amorphous Ga-Zn mixed oxide with a molar Ga-to-Zn ratio of 5:1, hydroxyl's O at interstitial H (charge +1) by LAK ΔSCF on r²SCAN geometries (remark: a learned potential made the glass; without the cell's charged background, about 0.2 eV higher per unit of positive charge; some sites include a lasting rearrangement of the glass) -> mean O 1s core-level binding-energy shift over 8 sites (relative to the O mean in the defect-free film) 1.39 eV, ΔBE(O 1s) relative to the O mean in the defect-free film (min of 8 sites) 0.86 eV, O 1s chemical shift with respect to the average O 1s binding energy in the defect-free film, highest of 8 sites 1.85 eV
Al2O3 film on the Al0.25Ga0.75N(0001) substrate, O atom (bonded to 3 Al at 1.82 to 1.95 Å; 5.2 Å from the defect's centre; 3.3 Å into the amorphous Al2O3 from the interface at the Ga face (0001) of Al0.25Ga0.75N) at an O vacancy (charge +2; 4.8 Å into the amorphous Al2O3 from the interface at the Ga face (0001) of Al0.25Ga0.75N) in a stack by HSE06 ΔSCF (remark: atoms' shifts narrowly missed their lab check; one small model of the interface; the glass has partly ordered; includes a wider rearrangement of the stack) -> O 1s CLS vs. mean BE inside defect-free a-Al2O3 0.95 eV
amorphous SiO2 on amorphous InGaZnO4 (model 2), O atom (bonded to 2 Ga at 1.82 to 1.90 Å and 1 Zn at 1.97 Å; 7.0 Å into the amorphous InGaZnO4 from the interface) in a stack by HSE06 ΔSCF (remark: atoms' shifts narrowly missed their lab check; one small model of the interface) -> O 1s core-electron binding energy shift (ΔCEBE), with the a-InGaZnO4 interior average set to zero -0.28 eV
monoclinic HfO2(010) between TiN(001) electrodes with 7.5 more O per nm², O atom (bonded to 4 Ti at 2.00 to 2.31 Å; 0.3 Å from the defect's centre; 0.3 Å into the electrode from the electrode's outer plane) at an N vacancy (in the electrode's outer plane) in a stack by r²SCAN ΔSCF (remark: atoms' shifts narrowly missed their lab check; one small model of the interface; includes a wider rearrangement of the stack; atoms move off their sites; the shift's zero is unsure by a few tenths of an eV; includes this model's interface dipole) -> O 1s XPS chemical shift relative to the average binding energy 3–5.5 Å from the metal electrode in defect-free monoclinic HfO2(010) -0.43 eV
Al2O3 (amorphous) on In2O3(001) (bixbyite), O atom (bonded to 4 Al at 1.75 to 2.05 Å; 4.6 Å into the amorphous Al2O3 from the interface) in a stack by r²SCAN ΔSCF on HSE06 geometries (remark: atoms' shifts narrowly missed their lab check; one small model of the interface; includes this model's interface dipole) -> core-level O 1s binding-energy shift (relative to the mean line inside the bixbyite In2O3) 1.39 eV
a-HfO2-coated a-SiO2, O atom (bonded to 3 Hf at 2.02 to 2.40 Å; 3.8 Å from the defect's centre; 4.3 Å into the amorphous HfO2 from the interface) at a regular Hf atom (as a self-trapping site) (charge -1; spin moment 1 μB; 2.0 Å into the amorphous HfO2 from the interface) in a stack by r²SCAN ΔSCF on HSE06 geometries (remark: atoms' shifts narrowly missed their lab check; one small model of the interface; the mean of any spin-split line; includes a wider rearrangement of the stack) -> O 1s CLS vs. mean BE inside defect-free a-HfO2 -0.70 eV
SiO2 on Si(001) under 1.5% biaxial tension, O atom (bonded to 2 Si at 1.61 to 1.64 Å with an angle of 165°; 1.6 Å from the defect's centre; 0.3 Å into the amorphous SiO2 from the interface) at a Si dangling bond (backed by two Si and one O) (charge 0; spin moment 1 μB; 0.8 Å into the Si from the interface) in a stack by HSE06 ΔSCF (remark: atoms' shifts narrowly missed their lab check; one small model of the interface; the mean of any spin-split line) -> O 1s CLS vs. mean BE inside defect-free a-SiO2 -1.09 eV
monoclinic ZrO2 (P21/c), F on O's site next to a vacancy of O, charge -1, on the O site with 4 Zr at 2.15 to 2.27 Å and the O site with 3 Zr at 2.05 to 2.16 Å, atom: O with 3 Zr at 2.05 to 2.15 Å, 3.6 Å from the defect by r²SCAN ΔSCF (remark: such values missed their lab check) -> oxygen 1s core-electron binding energy minus its value at the same site in the defect-free lattice -0.45 eV, O 1s core-level shift with respect to the site-averaged pristine bulk value -0.68 eV, initial-state O 1s binding-energy shift with respect to the corresponding site in the pristine crystal -0.34 eV, screening contribution to the O 1s binding-energy shift with respect to the corresponding site in the pristine crystal -0.11 eV
amorphous InGaZnO4 quenched at 270 K/ps, O atom (neighbours Ga at 1.90 Å (which has 5 O), Ga at 2.04 Å (5 O), In at 2.12 Å (6 O), In at 2.30 Å (6 O)), no defects, quench #7 by LAK ΔSCF on r²SCAN geometries (remark: not checked against measurements; a learned potential made the glass) -> XPS chemical shift ΔEb of the O 1s level relative to its mean in the defect-free film 0.00 eV
amorphous In2O3, O atom (neighbours In at 2.04 Å (which has 5 O), In at 2.09 Å (6 O), In at 2.20 Å (6 O); 2.33 Å from the defect) at interstitial H (charge -1; as H on metal; nearest metals In at 1.8 Å, In at 2.3 Å, In at 2.5 Å, In at 2.5 Å and In at 3.2 Å) by r²SCAN ΔSCF (remark: not checked against measurements; a learned potential made the glass; usually not the lowest form at this charge; without the cell's charged background, about 0.2 eV higher per unit of positive charge) -> XPS chemical shift ΔEb of the O 1s level relative to its mean in the defect-free film -0.56 eV
amorphous In-Ga-Zn oxide (In:Ga:Zn = 3:1:1), O atom (neighbours Ga at 1.86 Å (which has 4 O), In at 2.14 Å (6 O), In at 2.19 Å (6 O), In at 2.39 Å (4 O); 3.27 Å from the defect) at an O vacancy holding one H (charge -1; as H on metal; the missing O was bonded to 2 In and 2 Zn; nearest metals Zn at 2.0 Å, In at 2.3 Å, In at 2.4 Å, Ga at 2.5 Å and Zn at 2.6 Å) by r²SCAN ΔSCF (remark: not checked against measurements; a learned potential made the glass; it may ionize in a larger cell; metals trap two of the electrons, and in HSE06 such forms are almost never as stable as charge +1; without the cell's charged background, about 0.2 eV higher per unit of positive charge) -> XPS chemical shift ΔEb of the O 1s level relative to its mean in the defect-free film 0.32 eV
a-Al2O3-coated a-InGaZn4O7, O atom (bonded to 3 Al at 1.73 to 2.01 Å; 1.4 Å from the defect's centre; 2.3 Å into the amorphous Al2O3 from the interface) at an O vacancy with added 2 H (charge +2; 1.4 Å into the amorphous Al2O3 from the interface) in a stack by HSE06 ΔSCF (remark: atoms' shifts narrowly missed their lab check; one small model of the interface; includes a wider rearrangement of the stack; includes this model's interface dipole) -> O 1s CLS vs. mean BE inside defect-free a-InGaZn4O7 1.10 eV
Al2O3 on GaN(0001), O atom (bonded to 3 Al at 1.75 to 1.97 Å; 2.1 Å from the defect's centre; 3.2 Å into the amorphous Al2O3 from the interface at the Ga face (0001) of GaN) at an O vacancy (charge +2; 3.6 Å into the amorphous Al2O3 from the interface at the Ga face (0001) of GaN) in a stack by HSE06 ΔSCF (remark: atoms' shifts narrowly missed their lab check; one small model of the interface; the glass has partly ordered; includes a wider rearrangement of the stack) -> ΔBE (O 1s, same atom, with defect minus without) 1.24 eV
α-quartz silica, H_{i}-Sn_{Si} associate, charge +1, atom: O with 1 H at 1.00 Å, 1 Si at 1.71 Å and 1 Sn at 2.09 Å, 1.0 Å from the defect by HSE06 ΔSCF on r²SCAN geometries (remark: such values missed their lab check) -> ΔEB(O 1s) relative to the perfect crystal 3.11 eV
a-Al2O3-coated a-InGa3Zn2O8, O atom (bonded to 3 Al at 1.80 to 1.89 Å; 4.8 Å into the amorphous Al2O3 from the interface) in a stack by HSE06 ΔSCF (remark: atoms' shifts narrowly missed their lab check; one small model of the interface; includes this model's interface dipole) -> O 1s core-electron binding energy shift (ΔCEBE), with the a-InGa3Zn2O8 interior average set to zero -0.44 eV
adsorbate-free Co(0001), O atom (bonded to C, and to 2 Co of the surface) of intact adsorbed acetic acid, at a coverage of 1.19/nm² by PBEsol ΔSCF on r²SCAN+rVV10 geometries (remark: not checked against measurements) -> chemical shift of the oxygen 1s binding energy relative to oxygen bonded to carbon in AcOH vapour, corrected by adding the work function of the adsorbate-free surface -0.36 eV